- diyttrium carbide (Y$_2$C) (space group P$\bar{3}$m1): r2SCAN+SOC (remark: doubtful: it includes the strain energy of another functional's geometry) formation enthalpy -0.4 eV/atom
- Cd5S2Se3 (space group Cm): BLYP+D3 (remark: doubtful: it includes the strain energy of another functional's geometry) formation enthalpy -0.8 eV/atom
- Ta$_3$W$_2$Mo$_2$ intermetallic (space group P$\bar{1}$): TM (remark: doubtful: it includes the strain energy of another functional's geometry) formation enthalpy -0.1 eV/atom
- YTi$_2$Ga$_2$ intermetallic (space group I4/mmm): GGA-PBEsol formation enthalpy -0.5 eV/atom
- PdNi$_7$ intermetallic (space group R$\bar{3}$m): r²SCAN (remark: doubtful: it includes the strain energy of another functional's geometry) formation enthalpy 0.1 eV/atom
- MnFe$_3$Co$_2$ intermetallic (space group Cmmm): PET-OMat-S (machine-learned potential) formation enthalpy 0.0 eV/atom
- V$_6$Cu$_3$Ag intermetallic (space group Amm2): GGA-PBEsol (remark: doubtful: it relaxed to a cell whose proportions differ from the given one's by over 8%) formation enthalpy 0.1 eV/atom
- Sr2MnO3F (space group P4/nmm): r2SCAN+rVV10 (remark: not the ground state; doubtful: it includes the strain energy of another functional's geometry) formation enthalpy -3.1 eV/atom
- Mo$_2$W$_2$S$_3$Te$_5$ (space group P3m1): DFT-LDA (remark: doubtful: it includes the strain energy of another functional's geometry) formation enthalpy -0.5 eV/atom
- Zr2Ir3In2 (space group R-3m): r2SCAN+SOC formation enthalpy -0.7 eV/atom
- PtSn$_2$VS$_7$Te (space group Cm): DFT-LDA (remark: doubtful: it includes the strain energy of another functional's geometry) formation enthalpy -0.5 eV/atom
- Mn$_{10}$B$_4$GaGe (space group I422): SCAN+rVV10 (remark: doubtful: it includes the strain energy of another functional's geometry) formation enthalpy -0.3 eV/atom
- Ti5Al (space group Cmmm): r²SCAN formation enthalpy -0.2 eV/atom
- zirconium nitride Zr$_3$N$_2$ (space group R$\bar{3}$c): SCAN (remark: doubtful: it includes the strain energy of another functional's geometry) formation enthalpy -1.6 eV/atom
- Mg$_2$RuGa intermetallic (space group P6$_3$/mmc): r2SCAN+SOC (remark: doubtful: it includes the strain energy of another functional's geometry) formation enthalpy -0.2 eV/atom
- VCu$_2$ intermetallic (space group P6/mmm): r²SCAN formation enthalpy 0.1 eV/atom